Computed values

LDA predicts that Ga8Te3Se3S2 [Pm] has a harmonic mean of the directional hole effective masses of 0.251 mₑ. GGA-PBE gives a 2D form of Al2Ga4S3Se3 (remark: doubtful) a harmonic mean of the directional hole effective masses of 3.131 mₑ.